Computed values

* CaAcAsH2 (Cmcm): r2SCAN principal EFG component V$_{zz}$ at the Ca site 1.97 ×10²¹ V/m², Ca quadrupolar asymmetry parameter η$_{Q}$ 0.15, unsigned quadrupole coupling constant (QCC) of Ca 1.95 MHz, highest-frequency Ca NQR line 0.416 MHz, principal EFG component V$_{zz}$ at the Ac site -15.3 ×10²¹ V/m², Ac quadrupolar asymmetry parameter η$_{Q}$ 0.08
* Y$_{13}$Co$_{2}$ (P$\bar{1}$): r2SCAN principal EFG component V$_{zz}$ at the Co site -1.29 ×10²¹ V/m², Co quadrupolar asymmetry parameter η$_{Q}$ 0.85, unsigned quadrupole coupling constant (QCC) of Co 13.1 MHz, highest-frequency Co NQR line 2.59 MHz
* FeNi$_{2}$Rh$_{3}$ (Cmmm): r2SCAN principal EFG component V$_{zz}$ at the Fe site -2.45 ×10²¹ V/m², Fe quadrupolar asymmetry parameter η$_{Q}$ 0.03
* VCr$_{14}$Mn (Cmmm): r2SCAN principal EFG component V$_{zz}$ at the V site 1.46 ×10²¹ V/m², V quadrupolar asymmetry parameter η$_{Q}$ 0.22, unsigned quadrupole coupling constant (QCC) of V 1.84 MHz, highest-frequency V NQR line 0.392 MHz, principal EFG component V$_{zz}$ at the Mn site -1.40 ×10²¹ V/m², Mn quadrupolar asymmetry parameter η$_{Q}$ 0.28
* YPdAuZn (R3m): r2SCAN principal EFG component V$_{zz}$ at the Zn site 6.94 ×10²¹ V/m², Zn quadrupolar asymmetry parameter η$_{Q}$ 0.00, unsigned quadrupole coupling constant (QCC) of Zn 20.5 MHz, highest-frequency Zn NQR line 6.14 MHz
* Mg$_{2}$NiSi$_{2}$ (C2/m): r2SCAN principal EFG component V$_{zz}$ at the Ni site 2.29 ×10²¹ V/m², Ni quadrupolar asymmetry parameter η$_{Q}$ 0.56, unsigned quadrupole coupling constant (QCC) of Ni 8.98 MHz, highest-frequency Ni NQR line 4.72 MHz
* Na$_{2}$GeIr$_{2}$S$_{6}$ (C2/m): r2SCAN principal EFG component V$_{zz}$ at the Na site -0.28 ×10²¹ V/m², Na quadrupolar asymmetry parameter η$_{Q}$ 0.34, unsigned quadrupole coupling constant (QCC) of Na 0.700 MHz, highest-frequency Na NQR line 0.357 MHz, principal EFG component V$_{zz}$ at the Ge site 6.13 ×10²¹ V/m², Ge quadrupolar asymmetry parameter η$_{Q}$ 0.46
* Ca2Ni2Si (Immm): r2SCAN principal EFG component V$_{zz}$ at the Ca site -2.50 ×10²¹ V/m², Ca quadrupolar asymmetry parameter η$_{Q}$ 0.77, unsigned quadrupole coupling constant (QCC) of Ca 2.46 MHz, highest-frequency Ca NQR line 0.495 MHz, principal EFG component V$_{zz}$ at the Ni site -4.51 ×10²¹ V/m², Ni quadrupolar asymmetry parameter η$_{Q}$ 0.31
* CrCo$_{5}$Al$_{6}$ (Cmmm): r2SCAN principal EFG component V$_{zz}$ at the Cr site -1.17 ×10²¹ V/m², Cr quadrupolar asymmetry parameter η$_{Q}$ 0.42, unsigned quadrupole coupling constant (QCC) of Cr 4.24 MHz, highest-frequency Cr NQR line 2.18 MHz
* Y$_{6}$GeTe$_{5}$ (C2/m): r2SCAN+rVV10 principal EFG component V$_{zz}$ at the Ge site 0.29 ×10²¹ V/m², Ge quadrupolar asymmetry parameter η$_{Q}$ 0.93, unsigned quadrupole coupling constant (QCC) of Ge 1.39 MHz, highest-frequency Ge NQR line 0.214 MHz
* Cs$_{2}$ZrTe$_{3}$ (Cmcm): r2SCAN+rVV10 principal EFG component V$_{zz}$ at the Cs site 5.93 ×10²¹ V/m², Cs quadrupolar asymmetry parameter η$_{Q}$ 0.67, unsigned quadrupole coupling constant (QCC) of Cs 0.492 MHz, highest-frequency Cs NQR line 0.100 MHz, principal EFG component V$_{zz}$ at the Zr site -3.47 ×10²¹ V/m², Zr quadrupolar asymmetry parameter η$_{Q}$ 0.80
* Ag$_{2}$TiTe$_{3}$O$_{12}$ (C2/m): r2SCAN principal EFG component V$_{zz}$ at the Ag site 14.7 ×10²¹ V/m², Ag quadrupolar asymmetry parameter η$_{Q}$ 0.13, principal EFG component V$_{zz}$ at the Ti site -2.02 ×10²¹ V/m², Ti quadrupolar asymmetry parameter η$_{Q}$ 0.93, unsigned quadrupole coupling constant (QCC) of Ti 12.0 MHz, highest-frequency Ti NQR line 2.34 MHz
* LaPt$_{2}$Si$_{2}$ (P2$_{1}$/c): r2SCAN principal EFG component V$_{zz}$ at the La site -3.50 ×10²¹ V/m², La quadrupolar asymmetry parameter η$_{Q}$ 0.91, unsigned quadrupole coupling constant (QCC) of La 17.4 MHz, highest-frequency La NQR line 3.40 MHz
* VPd$_{6}$In (P4/mmm): r2SCAN principal EFG component V$_{zz}$ at the V site -1.87 ×10²¹ V/m², V quadrupolar asymmetry parameter η$_{Q}$ 0.00, unsigned quadrupole coupling constant (QCC) of V 2.35 MHz, highest-frequency V NQR line 0.504 MHz, principal EFG component V$_{zz}$ at the In site 1.98 ×10²¹ V/m², In quadrupolar asymmetry parameter η$_{Q}$ 0.00
* V$_{6}$Ge$_{2}$P (P$\bar{6}$2m): r2SCAN principal EFG component V$_{zz}$ at the Ge site 10.1 ×10²¹ V/m², Ge quadrupolar asymmetry parameter η$_{Q}$ 0.00, unsigned quadrupole coupling constant (QCC) of Ge 47.8 MHz, highest-frequency Ge NQR line 7.97 MHz, principal EFG component V$_{zz}$ at the P site -1.63 ×10²¹ V/m², P quadrupolar asymmetry parameter η$_{Q}$ 0.00
* Zr$_{2}$As$_{2}$SeS (Imm2): r2SCAN principal EFG component V$_{zz}$ at the As site 20.4 ×10²¹ V/m², As quadrupolar asymmetry parameter η$_{Q}$ 0.39, unsigned quadrupole coupling constant (QCC) of As 153 MHz, highest-frequency As NQR line 78.6 MHz, principal EFG component V$_{zz}$ at the Se site 1.55 ×10²¹ V/m², Se quadrupolar asymmetry parameter η$_{Q}$ 0.55
* Hf$_{5}$Ru$_{6}$In (Immm): r2SCAN principal EFG component V$_{zz}$ at the In site -0.92 ×10²¹ V/m², In quadrupolar asymmetry parameter η$_{Q}$ 0.10, unsigned quadrupole coupling constant (QCC) of In 17.1 MHz, highest-frequency In NQR line 2.85 MHz
* Sr2ZnSbAs (Cmc21): r2SCAN+rVV10 principal EFG component V$_{zz}$ at the Zn site -2.51 ×10²¹ V/m², Zn quadrupolar asymmetry parameter η$_{Q}$ 0.41, unsigned quadrupole coupling constant (QCC) of Zn 7.42 MHz, highest-frequency Zn NQR line 2.16 MHz, principal EFG component V$_{zz}$ at the Sb site -22.8 ×10²¹ V/m², Sb quadrupolar asymmetry parameter η$_{Q}$ 0.68
* Ti$_{3}$TaMn$_{8}$ (P3m1): r2SCAN principal EFG component V$_{zz}$ at the Ta site -6.75 ×10²¹ V/m², Ta quadrupolar asymmetry parameter η$_{Q}$ 0.21, unsigned quadrupole coupling constant (QCC) of Ta 517 MHz, highest-frequency Ta NQR line 110 MHz
* manganese distannide (Fddd): r2SCAN principal EFG component V$_{zz}$ at the Mn site -4.68 ×10²¹ V/m², Mn quadrupolar asymmetry parameter η$_{Q}$ 0.01, unsigned quadrupole coupling constant (QCC) of Mn 37.4 MHz, highest-frequency Mn NQR line 11.2 MHz
* TaSeS (P$\bar{3}$m1): r2SCAN+rVV10 principal EFG component V$_{zz}$ at the S site -2.60 ×10²¹ V/m², S quadrupolar asymmetry parameter η$_{Q}$ 0.00, unsigned quadrupole coupling constant (QCC) of S 4.37 MHz, highest-frequency S NQR line 2.18 MHz
* HfTa$_{3}$N$_{6}$ (P2$_{1}$/m): r2SCAN principal EFG component V$_{zz}$ at the Hf site 4.40 ×10²¹ V/m², Hf quadrupolar asymmetry parameter η$_{Q}$ 0.34, unsigned quadrupole coupling constant (QCC) of Hf 359 MHz, highest-frequency Hf NQR line 76.0 MHz
* AuGa (Pnma): r2SCAN principal EFG component V$_{zz}$ at the Ga site -3.89 ×10²¹ V/m², Ga quadrupolar asymmetry parameter η$_{Q}$ 0.04, unsigned quadrupole coupling constant (QCC) of Ga 16.1 MHz, highest-frequency Ga NQR line 8.05 MHz
* Y$_{4}$SbS$_{2}$ (Cmcm): r2SCAN principal EFG component V$_{zz}$ at the Sb site -14.1 ×10²¹ V/m², Sb quadrupolar asymmetry parameter η$_{Q}$ 0.78, unsigned quadrupole coupling constant (QCC) of Sb 185 MHz, highest-frequency Sb NQR line 50.8 MHz, principal EFG component V$_{zz}$ at the S site -1.60 ×10²¹ V/m², S quadrupolar asymmetry parameter η$_{Q}$ 0.86
* HfZn$_{5}$ (P$\bar{6}$2m): r2SCAN principal EFG component V$_{zz}$ at the Hf site 10.3 ×10²¹ V/m², Hf quadrupolar asymmetry parameter η$_{Q}$ 0.00, unsigned quadrupole coupling constant (QCC) of Hf 838 MHz, highest-frequency Hf NQR line 180 MHz
* Sr$_{2}$Ga$_{2}$SiO$_{7}$ (P2$_{1}$): r2SCAN principal EFG component V$_{zz}$ at the Si site -2.78 ×10²¹ V/m², Si quadrupolar asymmetry parameter η$_{Q}$ 0.11
* CrIrAl$_{5}$ (P4/mmm): r2SCAN principal EFG component V$_{zz}$ at the Cr site 0.47 ×10²¹ V/m², Cr quadrupolar asymmetry parameter η$_{Q}$ 0.00, unsigned quadrupole coupling constant (QCC) of Cr 1.70 MHz, highest-frequency Cr NQR line 0.848 MHz
* Sc$_{2}$ZrGa (P4/mmm): r2SCAN principal EFG component V$_{zz}$ at the Sc site 1.46 ×10²¹ V/m², Sc quadrupolar asymmetry parameter η$_{Q}$ 0.55, unsigned quadrupole coupling constant (QCC) of Sc 7.79 MHz, highest-frequency Sc NQR line 1.62 MHz, principal EFG component V$_{zz}$ at the Zr site -1.24 ×10²¹ V/m², Zr quadrupolar asymmetry parameter η$_{Q}$ 0.00
* Rb$_{6}$Au$_{2}$I$_{3}$Cl (C2/m): r2SCAN+rVV10 principal EFG component V$_{zz}$ at the Cl site -0.44 ×10²¹ V/m², Cl quadrupolar asymmetry parameter η$_{Q}$ 0.12, unsigned quadrupole coupling constant (QCC) of Cl 0.875 MHz, highest-frequency Cl NQR line 0.438 MHz
* MgInAlS$_{4}$ (Imma): r2SCAN principal EFG component V$_{zz}$ at the Mg site 0.41 ×10²¹ V/m², Mg quadrupolar asymmetry parameter η$_{Q}$ 0.24, unsigned quadrupole coupling constant (QCC) of Mg 1.96 MHz, highest-frequency Mg NQR line 0.580 MHz, principal EFG component V$_{zz}$ at the In site -2.43 ×10²¹ V/m², In quadrupolar asymmetry parameter η$_{Q}$ 0.80
* Ti$_{4}$Sn$_{2}$N (Pbam): r2SCAN principal EFG component V$_{zz}$ at the Sn site -18.1 ×10²¹ V/m², Sn quadrupolar asymmetry parameter η$_{Q}$ 0.50, principal EFG component V$_{zz}$ at the N site -1.05 ×10²¹ V/m², N quadrupolar asymmetry parameter η$_{Q}$ 0.32, unsigned quadrupole coupling constant (QCC) of N 0.517 MHz, highest-frequency N NQR line 0.429 MHz
* HfMnGa5 (P4/mmm): r2SCAN principal EFG component V$_{zz}$ at the Hf site -9.39 ×10²¹ V/m², Hf quadrupolar asymmetry parameter η$_{Q}$ 0.00, unsigned quadrupole coupling constant (QCC) of Hf 765 MHz, highest-frequency Hf NQR line 164 MHz, principal EFG component V$_{zz}$ at the Mn site 2.07 ×10²¹ V/m², Mn quadrupolar asymmetry parameter η$_{Q}$ 0.00